Simulation summary

| formula | space group | system | method | remark | result |
|---|---|---|---|---|---|
| methylated a-SiO₂ (SiOCH model) with 2.8 Si-CH₃ and 1.4 OH per nm² | - | reaction [C2H3O2]* + Ru(tmm)(CO)3 → [C2H3O2]Ru(tmm)(CO)2* + CO (Ru(tmm)(CO)3 = tricarbonyl(trimethylenemethane)ruthenium) at a full inhibitor layer of acetic acid (bound by AcOH + OH* → C2H3O2* + H2O; 0.7 per nm²), 1.45 nm² surface unit cell, gas-phase pressure of 10 Pa | transition-state theory on r2SCAN+rVV10 | not checked against measurements; an unconfirmed saddle; one patch of a glass that a learned potential made; the slab may have a lower form; with estimated vibrations | log10 of the site-normalized net reaction rate in s⁻¹ at 150 °C, with competing channels neglected -20.2; log10 of the site-normalized net reaction rate in s⁻¹ at 250 °C, with competing channels neglected -16.4; log10 of the site-normalized net reaction rate in s⁻¹ at 350 °C, with competing channels neglected -13.9 |
| nickel | Fm-3m | atomic S_ads on the (111) face, unreconstructed vicinal (332), close-packed B-type steps (triangular microfacet), terrace width 11.3 Å, one S per 7.3 Å of step length, S at a step site bound to 1 step-foot, 2 step-edge and 2 terrace Ni | GGA-PBEsol | - | height relative to the unrelaxed step edge -0.26 Å; Δx from the unrelaxed step edge (+x towards the lower terrace) 1.86 Å; minimum S-Ni distance 2.18 Å |
| carbon | Fd-3m | lattice vacancy, overall spin moment 3 μB when the defect charge is -1, 2 μB when it is -2 | HISS | this method missed its lab check | double acceptor level (-/2-) above E_v 5.34 eV; double acceptor level (-/2-) below E_c 0.68 eV |
| gaseous Ru(NHSi(NH2)3)Cp | - | - | ωB97X-D3(BJ) | - | permanent electric dipole moment (μ) 2.28 D |